Calculations on a P dopant on a Zn site in tetragonal ordered Mg0.5Zn0.5Se (P-4m2) (alloy with an ordered atomic arrangement) with DD-RSH-CAM yield an emission bandwidth at 300 K for hole capture by a center of charge 0 of 0.54 eV.